Calculated properties

crystal, symmetry, method, remark, mixing energy relative to In6GaAs3Sb4 and In6GaP3Sb4 in the Cm structure [meV/atom]
In6GaAs2PSb4, #8, r2SCAN, -, -1.621
In6GaAsP2Sb4, #8, LDA, doubtful: it includes the strain energy of another functional's geometry, -1.429